Formula	Space group	Case	Functional	Remark	Result
Zn in place of one N atom 2.4 Å below the N-terminated ε-TaN(10-11) surface	-	-	RPBE on rescaled rev-vdW-DF2 geometries	the same calculation in rev-vdW-DF2 missed its lab check on pure metals	substitution energy (Zn taken from solid Zn, N returned to gaseous NH3 minus 3/2 H2) 5.95 eV; segregation energy (from the like site 4.8 Å deep, negative if this site is favored) -0.88 eV
SiH2I2* → SiH2I* + I* step on Si-terminated NbSi2(10-12) at a CH3 precoverage of 7.8 nm⁻²	-	slab cell with a surface area of 1.53 nm²	harmonic transition-state theory on r2SCAN+rVV10//rev-vdW-DF2	the same calculation in rev-vdW-DF2 missed its lab check on clean surfaces' barriers; the surface itself rearranges; an adsorbed state may be short-lived; it may split as it lands; the saddle has no imaginary mode on a rigid slab; the layer rearranges into a higher form than its reference, and a lower one may exist; may include a further rebuilding of the surface; an earlier saddle may be higher	log10 of the forward rate constant in s⁻¹ (200 °C) 2.2; log10 of the forward rate constant in s⁻¹ (300 °C) 3.8; log10 of the forward rate constant in s⁻¹ (400 °C) 5.0
m-HfO2	-	Os incorporated on the Hf sublattice (Os_Hf), charge 0, spin 1, about C1 symmetry, nucleus: Os with 6 O at 1.94 to 2.17 Å, part of the defect and with the most spin	DD-PBE0 on HSE06 geometries	-	net spin on the atom (in its Voronoi cell) 1.520 electrons
atomic Ru adsorbed on Ru(0001) precovered with 3.9 CO per nm²	-	slab cell with a surface area of 1.02 nm²	optB88-vdW//rev-vdW-DF2	the same calculation in rev-vdW-DF2 missed its lab check on clean surfaces	formation energy (against Ru(s)) 1.38 eV; change in adsorption energy from the clean surface (positive if weaker) 0.13 eV
F on S's site in free-standing monolayer MoS2 (2H) under 4% biaxial tension	-	-	r2SCAN+rVV10	not checked against measurements	formation energy when neutral (from F2 gas and α-S) -0.59 eV
regular Si-O bond near the interface of HfO2 on Si(001)	-	0.1 Å into the Si from interface 2, the lower (001) face of Si against HfO2, total charge 0, reaction: Si-O + H2 → Si-H + H-O	HISS	one path at one site in one model; not checked against measurements	forward barrier 2.50 eV
ZrSiO4	I41/amd	N–N defect pair (N_O–N_O), charge -1, spin 1/2, about C1 symmetry, nucleus: Zr with 2 N at 2.04 to 2.26 Å and 6 O at 2.17 to 2.38 Å, 2.26 Å from the atom with the most spin	PBEsol on HSE06 geometries	this charge is never the stable one	quadrupole coupling eQVzz/h of ⁹¹Zr -42.5 MHz; net spin on the atom (in its Voronoi cell) -0.017 electrons
HfB2	P6/mmm	interstitial Cl, most stable site, Cl taken from Cl2 gas	PBEsol on rescaled r2SCAN geometries	not checked against measurements	solution energy (without zero-point energy) 11.87 eV; solution energy (with zero-point energy from r2SCAN) 11.95 eV